Simulation summary

Within HSE06, Ge4RuP4 (space group P1) (+3% biaxial strain in the (001) plane, other dimensions held) is found to have a ⟨d_NN⟩ of 2.375 Å, a shortest bond length from P to its first coordination sphere of 2.334 Å and a d_max from P to its first coordination shell of 2.452 Å.